First-principles data

| Crystal | Symmetry | System | Method | Remark | Result | measured |
|---|---|---|---|---|---|---|
| WReS3Te | P21/m | two-dimensional (2D) nanosheet, 2L | r²SCAN | - | work function 3.94 eV | - |
| 3R-molybdenum diselenide | - | two-dimensional (2D) nanosheet, 4L | PBE+D3(BJ) | - | mean electron mass 0.65 electron masses | - |
| W2MoS5Se | Cm | sheet, 1 layer | PBE | - | calculated smallest direct gap 1.807 eV | - |
| clausthalite (lead selenide) | - | (001)-oriented surface, d_slab = 9.3 Å | LDA | - | surface energy 0.37 J/m² | - |
| Bi4Sb2Te4S5 | - | two-dimensional (2D) nanosheet | vdW-DF-C09 | doubtful: it includes the strain energy of another functional's geometry | energy of formation -0.23 eV per atom | - |
| ordered Sc0.5In0.5N | R-3m | Al at the Sc position, 1 of 7 replaced | PET-MAD-S 1.6 (machine-learned potential) | - | substitution energy 2.43 eV | - |
| In4As3N | P-43m | - | PBE | - | density 5.650 g/cm³; mean distance to the nearest neighbour 2.424 Å; lattice constant a 5.898 Å; mean distance from As to its 4 nearest neighbours 2.656 Å; mean distance from N to its 4 nearest neighbours 2.285 Å | - |
| barium lanthanum tantalum oxide Ba2LaTaO6 | R-3 | neutral vacant O site, supercell size: 40 atoms, reference: pure elements | MACE-MPA-0 (machine-learned potential) | - | defect formation energy 6.07 eV | - |
| Pt2SeSTe2 | - | two-dimensional (2D) nanosheet | PBE | doubtful | electron affinity 4.94 eV | - |
| zirconium tantalum carbide ZrTa4C5 | C2/m | neutral vacant C site (next to 5 Ta and 1 Zr), 30-site supercell | PBE | - | density of states within about 0.4 eV of the Fermi level 0.316 states/eV per atom | - |
| WAs2 (tungsten diarsenide) | C2/m | (100)-oriented surface, d_slab = 11.9 Å | MACE-MPA-0 (machine-learned potential) | - | surface energy 1.27 J/m² | - |
| GaAl3PSb3 | Cm | (010) surface, 4.2 Å film | HSE06 | - | ionization potential 5.65 eV | - |
| beta-NaFeO2-type magnesium silicon nitride | - | (100)-oriented surface, d_slab = 5.3 Å | PBEsol | - | surface energy 1.88 J/m² | - |
| ZrN (zirconium nitride) | P63/mmc | (10-10)-oriented surface, d_slab = 5.5 Å | r²SCAN | doubtful: it includes the strain energy of another functional's geometry | surface energy 1.62 J/m² | - |
| strontium copper antimonide SrCu2Sb2 | P4/nmm | (100)-oriented surface, d_slab = 6.9 Å | r²SCAN | doubtful: it includes the strain energy of another functional's geometry | surface energy 0.66 J/m² | - |
| LaTe2 (lanthanum ditelluride) | Pma2 | (100)-oriented surface, d_slab = 6.8 Å | PBEsol | - | work function 4.10 eV | - |
| hafnium zirconium titanium silicide HfZr2TiSi8 | Cm | neutral vacant Si site (site 7 of 8), 36-site supercell | PBEsol | - | density of states within about 0.4 eV of the Fermi level 0.257 states/eV per atom | - |
| orthorhombic TiNiSi | Pnma | (100) surface, 9.2 Å film | PBE | - | work function 4.70 eV | - |
| wurtzite copper(I) chloride | - | (11-20)-oriented surface, d_slab = 3.8 Å | PBE+D3(BJ) | doubtful: it includes the strain energy of another functional's geometry | surface energy 0.38 J/m² | - |
| FeB2 | Pnma | (100) surface, 9.6 Å film | PBEsol | - | work function 5.35 eV | - |
| nickel copper antimonide Ni3Cu3Sb2 | P-4m2 | - | AM05 | - | density of states within about 0.4 eV of the Fermi level 0.535 states/eV per atom | - |
| iron molybdenum arsenide FeMoAs2 | Pmn21 | W at the Mo position, with 12.5% tungsten | PBE | - | lattice constant a 3.349 Å; lattice constant b 5.816 Å; lattice constant c 6.342 Å; mean distance from the doped site to its 6 nearest neighbours 2.559 Å; change in volume per atom 0.108 % | - |
| GaAl4As5 | Imm2 | (100) surface, 6.0 Å film | PBE | - | ionization potential 5.27 eV | - |
| GeSb2S2Te2 | - | neutral S-on-Te antisite defect (next to 3 Sb) in a sheet, 28-site supercell | HSE06@PBE | - | calculated gap between filled and empty levels 0.058 eV | - |
| MgZn3O4 | P3m1 | (11-20) surface, 8.1 Å film | PBEsol | - | mean distance to the nearest neighbour 1.922 Å; distance between the film's outermost nuclei 6.551 Å; shortest distance between two atoms 1.857 Å | - |
| TiHfCN | P4/mmm | W at the Ti position, 1 of 8 replaced | PBE | - | substitution energy 2.38 eV | - |
| Cs2Ga2Cl3F3 | R3m | - | PET-MAD-S 1.6+D3(BJ) (machine-learned potential) | - | volume 23.5 Å³ per atom | - |
| scandium cobalt silicide ScCoSi | Pnma | (010)-oriented surface, d_slab = 8.0 Å | PBE | - | density of states within about 0.2 eV of the Fermi level 0.861 states/eV per atom | - |
| tetragonal silver gallium sulfide | - | (110)-oriented surface, d_slab = 4.0 Å | HSE06@PBE | - | electron affinity 3.43 eV | - |
| rock-salt magnesium oxide | - | (001)-oriented surface, d_slab = 10.6 Å | HSE06 | - | calculated band gap 4.94 eV | bulk MgO (Fm-3m): band gap 7.7 eV (direct, optical) |
| strontium nickel germanide SrNi2Ge2 | I4/mmm | (100)-oriented surface, d_slab = 4.2 Å | PET-MAD-S 1.6 (machine-learned potential) | - | surface energy 1.06 J/m² | - |
| Rb2SbCl6 | - | (111)-oriented film, thickness ≈ 12 Å, K substituted for the outermost Rb | PBEsol | - | mean distance to the nearest neighbour 2.705 Å; height between the outermost atoms 8.677 Å; distance from a replaced site to the nearest atom of the rest of the film 3.205 Å | - |